{"formula": "amorphous HfO2 with 6.7 OH per 100 Å² of surface", "case": "tricarbonyl(trimethylenemethane)ruthenium adsorbed on a full inhibitor layer of (dimethylamino)trimethylsilane (bound by SiMe3(NMe2) + H* → SiC3H9* + C2H7N; 2.5 per nm²), less one molecule per cell,, lateral cell area: 1.19 nm²", "xc": "ωB97M-V//r2SCAN+rVV10", "remark": "not checked against measurements; one patch of a glass that a learned potential made", "E_ads of the molecule (negative = bound) [eV]": -0.85}
{"formula": "N* on Rh(111) with 13.9 pre-adsorbed F* per nm²", "case": "simulation cell of 1.01 nm² in the surface plane", "xc": "r2SCAN+rVV10//rev-vdW-DF2", "remark": "the same calculation in rev-vdW-DF2 missed its lab check on clean surfaces; the slab's lower magnetic state isn't used", "energy of formation from NH3(g) and H2(g) [eV]": 2.01, "weakening of adsorption relative to the clean surface (positive if weaker) [eV]": 1.66}
{"formula": "an isolated pair of neutral H and Ne atoms", "case": "lowest electronic state found, head-on collision, by centre-of-mass energy", "xc": "scalar-relativistic r2SCAN", "remark": "not checked against measurements", "closest-approach distance at 1000 eV [Å]": 0.0886}
{"formula": "gaseous SiMe2Cl", "case": "name: chlorodimethylsilicon", "xc": "B2GP-PLYP-D3(BJ)//ωB97X-D3(BJ)", "remark": "not checked against measurements", "vertical ionization potential [eV]": 7.83, "ionization energy (adiabatic) [eV]": 6.67, "EA (vertical) [eV]": 0.68, "anion vertical detachment energy [eV]": 2.11}
{"formula": "(101) surface of α-cristobalite SiO2 with a single-silanol density of 4.9 nm⁻²", "case": "Hf atom (in C6H15HfO3; bonded to 3 O, and to 2 O of the surface) of the adsorbed product of the step O-Hf(OiPr)3* + H2O → O-Hf(OH)(OiPr)2* + iPrOH (earlier: Hf(OiPr)4 monomer binds at O-H and loses OiPr as iPrOH), θ = 0.61 nm⁻²", "xc": "r2SCAN+rVV10", "remark": "the product may have lower forms", "shortest Hf–O bond length [Å]": 1.91, "max. Hf-O bond distance [Å]": 2.03, "min. Hf-O bond length (to surface) [Å]": 1.94, "max. Hf-O bond length (adsorbate-substrate) [Å]": 2.41, "height z (z = 0 at the top heavy atom of the adsorbate-free surface) [Å]": 1.2}
{"formula": "CH* + O* → OH* + C* on the Mo(321) surface", "xc": "RPBE//rev-vdW-DF2", "activation energy relative to the separately adsorbed reactants [eV]": 1.21}
{"formula": "[Fe(C6H5N3)(H2O)5]3+ = [Fe(C6H5N3)(OH)(H2O)4]2+ + H+ (aqueous)", "case": "ligand, in any protonation state: benzotriazole", "xc": "PBE0-D3(BJ)/SMD//B3LYP-D4 with 12 explicit outer waters", "remark": "the same calculation in ωB97M-V/SMD missed its lab check; the method's mean absolute error on like measurements is 2.2 log units; a structure keeps a stray imaginary mode", "dissociation constant (pKa, 25 °C)": 0.7}
{"formula": "β-Si3N4", "case": "Ta_Si center, charge 0, spin 1/2, about Cs symmetry, nucleus: Si with 4 N at 1.69 to 1.74 Å, 3.04 Å from the atom with the most spin, mean of 2 alike", "xc": "DD-PBE0 on HSE06 geometries", "∫(ρ↑ − ρ↓) dV over the atom's Voronoi cell [electrons]": 0.012}
{"formula": "surface-hydroxylated α-Al2O3(0001) with bridge-bonded OH at an areal density of 15.3 nm⁻²", "case": "band of the Al-O stretch of OH bonded to two Al (mixed with the bend of OH bonded to two Al; motion of the slab's own bonds; 5 modes per cell) at the reacting site before the step O-H* + O-HfCl3* → (O)2HfCl2* + HCl (earlier: HfCl4 binds at O-H and loses Cl as HCl), lateral cell size 1.4 nm²", "xc": "r2SCAN+rVV10", "mean bond distance of the stretching bonds [Å]": 1.803, "k_∥ (Cartesian, interatomic, along the bond) [eV/Å²]": 11.8}
{"formula": "amorphous In-Ga-Zn oxide (In:Ga:Zn = 1:3:6)", "case": "Zn atom (bonded to 5 O; 3.39 Å from the defect) at interstitial H (charge -1; as H on metal; nearest metals Ga at 1.6 Å, Ga at 2.3 Å, Zn at 2.6 Å, Zn at 3.1 Å and Zn at 3.3 Å)", "xc": "r2SCAN", "remark": "not checked against measurements; a learned potential made the glass; usually not the lowest form at this charge; without the cell's charged background, about 0.2 eV higher per unit of positive charge; with the core hole its sign may differ", "initial-state Zn 1s core-level shift (CLS) from the mean Zn binding energy in the defect-free film [eV]": 0.28, "Zn 1s BE shift (initial state only, same atom, defective minus pristine) [eV]": -0.01}
{"formula": "dissociation of adsorbed NO into adsorbed N and O on Al-terminated Al3Ta(110)", "xc": "harmonic transition-state theory on RPBE//rev-vdW-DF2", "log10 k_fwd (s⁻¹) at 200 °C": 9.9, "log10 k_fwd (s⁻¹) at 300 °C": 10.4, "log10 k_fwd (s⁻¹) at 400 °C": 10.8, "log10(k_rev/s⁻¹) at 300 °C, per site at unit coverages": -15.7}
{"formula": "InGaZnO4", "sg": "P2/m", "case": "O_i center, ordered cation arrangement, net magnetization 1 μB (q = +1), 0 μB (q = 0)", "xc": "DD-r2SCAN", "remark": "such values missed their lab check", "1D effective phonon energy ħΩ, charge +1, +1/0 CCD [meV]": 31, "relaxation energy in charge state 0, from the equilibrium geometry of charge state +1 [eV]": 1.58, "Huang–Rhys factor in charge state 0, starting from the geometry of charge state +1": 43, "1D effective phonon energy ħΩ, charge 0, +1/0 CCD [meV]": 34, "luminescence band width at 0 K for capture of an electron by the defect with charge +1 [eV]": 0.59}